{"compound": "the product complex of the gas-phase ligand exchange WH(O)F3 + AlH3 → WH2(O)F2 + AlH2F", "system": "singlet", "method": "ωB97X-V", "total Hirshfeld charge of the reactant 1 fragment [e]": -0.35}
{"compound": "reactant-complex minimum on the gas-phase potential energy surface for the silylation ReCl5 + SiH2Cl2 → Re(SiHCl2)Cl4 + HCl", "system": "total spin 1", "method": "ωB97X-V", "total Hirshfeld charge of the reactant 1 fragment [e]": 0.05, "spin density summed over the first reactant's atoms": 2.00}
{"compound": "reactant complex of the gas-phase ligand exchange Ni(acac)2 + SiH3N(CH3)2 → Ni(N(CH3)2)(acac) + SiH3OC(CH3)(CHC(CH3)(O))", "system": "triplet; acac: acetylacetonate", "method": "ωB97X-D3(BJ)", "total Hirshfeld charge of the reactant 1 fragment [e]": -0.14, "spin density summed over the first reactant's atoms": 1.93}